Calculated properties

We ran BEEF-vdW on Ge$_2$Si$_9$C [Cm] and found that its calculated max. energy gap near E$_F$ is 0.569 eV and its calculated E$_{gap}$ (HOMO-LUMO) is 0.569 eV.
When a tantalum atom occupying a hafnium lattice site ($\mathrm{Ta_{Hf}}$) (13-fold site) in Hf$_3$Pd$_4$Ge$_2$Si$_2$ [C2/m] (1 of 9 replaced) is calculated with r2SCAN, the unit-cell parameter a is 7.878 Å, the b is 13.19 Å, the unit-cell parameter c is 3.961 Å, the mean dopant–neighbour distance over the 13 closest atoms is 2.929 Å and the relative change in volume per atom is -0.575 %.
We ran HSEsol on a BaSrCrO$_4$(110) slab [P2$_1$/m] (8.0-Å-thick slab) and found that its EA is 1.17 eV.
We ran HSE12 on an AgPb$_2$ClBr$_4$(100) slab [C2/m] (5.9-Å-thick slab) and found that its calculated direct gap E$_g$,dir is 3.366 eV.
When Sc$_9$Bi$_3$C$_2$N [P$\bar{3}$m1] is calculated with r2SCAN+SOC, the formation energy per atom is -0.89 eV/atom.
We ran r2SCAN on a bismuth atom occupying an antimony lattice site ($\mathrm{Bi_{Sb}}$) (site 2 of 2) in BaAgSb [P$\bar{6}$m2] (1 of 12 replaced) and found that its unit-cell parameter a is 4.857 Å, its unit-cell parameter c is 14.11 Å, its mean dopant–neighbour distance over the 3 closest atoms is 2.872 Å and its relative change in volume per atom is 0.419 %.
We ran PBE0 on Dy substituting for Y in YVO4 [I41/amd] (1 in 6) and found that its calculated E$_{gap}$ (HOMO-LUMO) is 5.083 eV, its net spin magnetization integrated over the cell is 5 μ_B and its largest local magnetic moment (spin contribution) is 4.944 μ_B.
We ran PBEsol on the (101) surface of PrZnSbO [P4/nmm] (7.5 Å film) and found that its magnetic moment per atom is 0.52 μ_B/atom.
When Nb$_4$CoNi$_7$ [P$\bar{3}$m1] is calculated with r2SCAN (remark: doubtful: it includes the strain energy of another functional's geometry), the formation energy per atom is -0.14 eV/atom.
We ran PBEsol on a neutral yttrium antisite on the aluminum site ($\mathrm{Y_{Al}}$) in YAlN$_2$ [P$\bar{4}$m2] (32-atom host supercell, chemical potentials taken from the elemental phases) and found that its formation energy is -0.75 eV.
When a neutral zirconium-site vacancy ($\mathrm{V_{Zr}}$) (next to 5 Ge, 5 Ti and 5 Zr) in Zr$_5$Ti$_5$Ge$_6$ [Amm2] (32 atoms per supercell) is calculated with r2SCAN, the average nearest-neighbor outward relaxation at the defect site is -0.020 Å and the max. displacement of host atoms is 0.098 Å.
When the (11-20) surface of CdHg4Se2Te3 [R3m] (9.0 Å film) is calculated with MACE-MPA-0 (machine-learned potential), the surface energy σ is 0.09 J m⁻².
When a tellurium atom occupying a sulfur lattice site ($\mathrm{Te_{S}}$) in In$_2$S$_3$ [R$\bar{3}$c] (1 of 24 replaced) is calculated with r2SCAN, the energy of substitution is 1.22 eV.
We ran PBEsol on Cd$_4$ZnS$_4$Se [R3m] and found that its mean atomic volume is 24.2 Å³/atom.
When a lead atom occupying an indium lattice site ($\mathrm{Pb_{In}}$) (site 2 of 3) in In$_3$Al$_4$As$_5$Sb$_2$ [Cm] (1 of 9 replaced) is calculated with LDA (remark: doubtful: it includes the strain energy of another functional's geometry), the energy of substitution is 1.31 eV.
When a Sc$_4$SnBiN$_2$(11$\bar{2}$0) slab [P$\bar{6}$m2] (6.6-Å-thick slab) is calculated with r2SCAN, the D(E) averaged from about 0.2 eV below to about 0.2 eV above E$_F$ is 0.673 states/eV per atom.
We ran r2SCAN+D3(BJ)-ATM+SOC on a Sc$_3$Se(001) slab [Cmcm] (16.9-Å-thick slab) and found that its calculated E$_g$ is 0.00 eV.
We ran PBEsol on a cadmium atom occupying a titanium lattice site ($\mathrm{Cd_{Ti}}$) in MnTiVSe$_4$ [P1] (1 of 4 replaced) and found that its D(E) averaged from about 0.4 eV below to about 0.4 eV above E$_F$ is 0.546 states/eV per atom, its spin polarization ratio near the Fermi energy is 0.70 %, its net spin magnetization integrated over the cell is 0.175 μ_B and its largest local magnetic moment (spin contribution) is 3.794 μ_B.
When a molybdenum atom occupying a hafnium lattice site ($\mathrm{Mo_{Hf}}$) in Hf$_2$PSe$_2$ [R$\bar{3}$m] (1 of 14 replaced) is calculated with HSE06+D3(BJ) (remark: doubtful), the energy of substitution is 2.81 eV.
When Cu substituting for Co in Co2FeAl [Fm-3m] (1 in 16) is calculated with r2SCAN, the unit-cell parameter a is 5.685 Å, the mean dopant–neighbour distance over the 8 closest atoms is 2.511 Å and the relative change in volume per atom is 1.395 %.
We ran rVV10 on S substituting for Se (site 2 of 4) in Hf2ZrSnSe8 [P2/m] (1 in 16) and found that its D(E) averaged from about 0.4 eV below to about 0.4 eV above E$_F$ is 0.206 states/eV per atom.
We ran PET-MAD-S 1.6 (machine-learned potential) on a neutral Rh-on-Zn antisite in MgRh4ZnGa2 [P4/mmm] (32-atom cell, from the pure elements) and found that its formation energy is 2.01 eV.
When a neutral aluminum-site vacancy ($\mathrm{V_{Al}}$) in Li$_2$TlAlSe$_4$ [I$\bar{4}$] (40 atoms per supercell) is calculated with mTASK, the net spin magnetization integrated over the cell is 1 μ_B and the largest local magnetic moment (spin contribution) is 0.323 μ_B.
We ran rVV10 on a chromium atom occupying a selenium lattice site ($\mathrm{Cr_{Se}}$) (site 2 of 2) in β-SeO$_2$ (1 of 8 replaced) and found that its energy of substitution is -2.57 eV.
When α-TeO$_2$ [P4$_1$2$_1$2] is calculated with PBEsol (remark: doubtful), the mean nearest-neighbour distance is 1.902 Å.
We ran r2SCAN on La5Ag2Sn [I4/mcm] and found that its D(E) averaged from about 0.4 eV below to about 0.4 eV above E$_F$ is 1.194 states/eV per atom.
When pyrite-type FeTe$_2$ [Pa$\bar{3}$] is calculated with HISS, the calculated direct gap E$_g$,dir is 1.592 eV.
When an Y$_2$Cu$_2$Ga(100) slab [Immm] (6.2-Å-thick slab) is calculated with PBEsol, the work function φ is 3.61 eV.
When Ba$_2$SrRu$_3$O$_9$ [R$\bar{3}$m] is calculated with SevenNet-0 (machine-learned potential), the formation energy per atom is -1.80 eV/atom.
We ran HSE06 on a zinc atom occupying an aluminum lattice site ($\mathrm{Zn_{Al}}$) (4-fold site) in Sr$_2$Pt$_4$CuAl$_3$ [P$\bar{4}$m2] (1 of 12 replaced) and found that its D(E) averaged from about 0.4 eV below to about 0.4 eV above E$_F$ is 0.363 states/eV per atom.
When substitutional Ba on the Na site in rhombohedral BiNaF6 [R-3, no. 148] (site fraction 1/4) is calculated with r2SCAN+D3(BJ) (remark: doubtful), the net spin magnetization integrated over the cell is 0.924 μ_B.
When ZrNbMoN$_3$ [P$\bar{3}$m1] is calculated with r2SCAN+D3(BJ), the D(E) averaged from about 0.4 eV below to about 0.4 eV above E$_F$ is 0.391 states/eV per atom.